| formula | symmetry | case | functional | result |
|---|---|---|---|---|
| Hf₄BN₂ | C2/m, monoclinic | (001) face | r2SCAN | surface energy 2.02 J/m² |
| AgHg2GaSe4 | I-42m | - | r2SCAN+rVV10 | calculated E_g 0.00 eV |